According to PBEsol, the tetragonal LaNi2Si2(100) surface (P4/nmm, No. 129) (8.1 Å thick) has a γ_surf of 1.53 J/m^2. At the PET-OMat-S+D3(BJ) (machine-learned potential) level, the (11-20) surface of B2PSb (R3m) (5.2 Å film) shows a γ_surf of 1.48 J/m^2. At the PET-OMAD-S (machine-learned potential) level, the monoclinic In2Au2Sn(010) surface (P21/m, No. 11) (9.4 Å thick) shows a γ_surf of 0.69 J/m^2. At the HSE06 level, the orthorhombic Ca2ZrO4(100) surface (Pbam, No. 55) (5.7 Å thick) shows a γ_surf of 1.48 J/m^2. At the HSE06 level, the tetragonal Ta3V2C5(110) surface (I4/mmm, No. 139) (8.7 Å thick) (remark: doubtful: it includes the strain energy of another functional's geometry) shows a γ_surf of 1.48 J/m^2. At the LDA level, the trigonal PtAg(10-10) surface (P-3m1, No. 164) (9.6 Å thick) (remark: doubtful: it includes the strain energy of another functional's geometry) shows a γ_surf of 1.69 J/m^2. According to LDA, the orthorhombic ordered CdS0.4Te0.6(100) surface (Imm2, No. 44) (6.6 Å thick) (remark: doubtful: it includes the strain energy of another functional's geometry) has a γ_surf of 0.40 J/m^2. According to LDA, the orthorhombic GaAlBAs3(100) surface (Imm2, No. 44) (11.3 Å thick) (remark: doubtful: it includes the strain energy of another functional's geometry) has a γ_surf of 0.83 J/m^2. At the SCAN+rVV10 level, the cubic rubidium hexaiodopalladate(111) surface (Fm-3m, No. 225) (12.8 Å thick) (remark: doubtful: it includes the strain energy of another functional's geometry) shows a γ_surf of 0.14 J/m^2. At the MACE-MPA-0 (machine-learned potential) level, the tetragonal Mn2FeB2(101) surface (P4/mbm, No. 127) (5.1 Å thick) shows a γ_surf of 3.12 J/m^2. According to AM05, the L12 Cu3Zn(111) surface (4.2 Å thick) (remark: doubtful: it includes the strain energy of another functional's geometry) has a γ_surf of 1.81 J/m^2. At the PBEsol level, the monoclinic ScSbO4(001) surface (P21/c, No. 14) (5.3 Å thick) shows a γ_surf of 1.33 J/m^2. At the HSE06 level, the (001) surface of NaRuBi2O6 (P21/c) (16.0 Å film) (remark: not the ground state) shows a γ_surf of 0.63 J/m^2. According to optB86b-vdW, the orthorhombic RbSr2TaO5(100) surface (Immm, No. 71) (8.0 Å thick) (remark: doubtful: it includes the strain energy of another functional's geometry) has a γ_surf of 0.96 J/m^2. At the MS-B86bl level, the orthorhombic MoPt3(110) surface (Pmmm, No. 47) (9.0 Å thick) (remark: doubtful: it includes the strain energy of another functional's geometry) shows a γ_surf of 1.96 J/m^2. According to HISS, the monoclinic Sr2AgGe2(001) surface (C2/m, No. 12) (9.8 Å thick) (remark: doubtful: it includes the strain energy of another functional's geometry) has a γ_surf of 1.05 J/m^2.